Q: What does optB88-vdW give for ordered Hf0.25Zr0.75Cl2 (Cm, monoclinic) (remark: doubtful: it includes the strain energy of another functional's geometry)?
A: The E_f is -1.9 eV per atom.

Q: What does PET-OMat-S (machine-learned potential) give for ScCr5 (C2/m)?
A: The E_f is 0.2 eV per atom.

Q: What does r2SCAN give for SnCd2HgS4 (I-4, tetragonal)?
A: The E_f is -0.5 eV per atom.

Q: What does PBEsol give for Mg3RhAg2 (P-3m1)?
A: The E_f is -0.3 eV per atom.

Task: estimate the GAM result for ZrSnPtSe3Te3 (Cm, monoclinic) (remark: doubtful: it includes the strain energy of another functional's geometry).
Answer: E_f -0.2 eV per atom

Q: What does PBEsol give for YTiO3 (R3c, rhombohedral)?
A: The E_f is -3.3 eV per atom.

Task: estimate the HSE06 result for AuCu4 (I4/m) (remark: doubtful: it includes the strain energy of another functional's geometry).
Answer: E_f 0.0 eV per atom

Q: What does PET-OMAD-S (machine-learned potential) give for CuGe (P63/mmc)?
A: The E_f is 0.0 eV per atom.

Q: What does HSE06 give for ordered W2.5Mo0.5Ni (P-4m2, tetragonal)?
A: The E_f is 0.2 eV per atom.

Q: What does PBEsol give for GdSeO3Cl (Pnma, orthorhombic)?
A: The E_f is -2.1 eV per atom.

Q: What does r2SCAN give for Pt3Cu7 (C2/m)?
A: The E_f is -0.2 eV per atom.

Task: estimate the HSE06 result for AgC2O2 (P21/c, monoclinic) (remark: doubtful: it includes the strain energy of another functional's geometry).
Answer: E_f -0.4 eV per atom

Q: What does HSE06 give for Fe5Co4Ni (P4/m, tetragonal) (remark: doubtful: it includes the strain energy of another functional's geometry)?
A: The E_f is -0.4 eV per atom.

Q: What does WC give for Nb3WNi4Ge4 (Pm, monoclinic) (remark: doubtful: it includes the strain energy of another functional's geometry)?
A: The E_f is -0.4 eV per atom.

Task: estimate the PET-OMAD-S (machine-learned potential) result for Zr5Ru4Cu (P4/mmm, tetragonal).
Answer: E_f -0.5 eV per atom

Task: estimate the r2SCAN result for ZnCd3Ga2N2O4 (P1).
Answer: E_f -1.1 eV per atom

Q: What does MACE-MPA-0 (machine-learned potential) give for Ta2NbW13 (Amm2, orthorhombic)?
A: The E_f is -0.1 eV per atom.

Q: What does PBEsol give for AgGaS2O8 (C2/m)?
A: The E_f is -1.4 eV per atom.

Q: What does LDA give for ScTiPd3Au4 (Cm)?
A: The E_f is -0.6 eV per atom.

Task: estimate the rVV10 result for a 2D sheet of ordered In0.75Ga0.25Se0.75S0.25 (Pm, monoclinic) (1-layer slab).
Answer: E_f -0.5 eV per atom

Task: estimate the r2SCAN result for LaZrSi (P4/nmm, tetragonal).
Answer: E_f -0.6 eV per atom

Task: estimate the r2SCAN result for Os4Ga (I4/m, tetragonal).
Answer: E_f 0.2 eV per atom

Q: What does r2SCAN+D3(BJ) give for Y2GaSi2 (Immm, orthorhombic)?
A: The E_f is -0.8 eV per atom.

Task: estimate the SOGGA11 result for Sr3Zn3CdIn2Ga6 (C2) (remark: doubtful: it includes the strain energy of another functional's geometry).
Answer: E_f -0.4 eV per atom